PBE0 gives InGa3Sb3As (space group Pm) (remark: doubtful: it includes the strain energy of another functional's geometry) an excess enthalpy over a mechanical mixture of Pm InGa3Sb4 and Pm InGa3As4 of -7.418 meV atom⁻¹.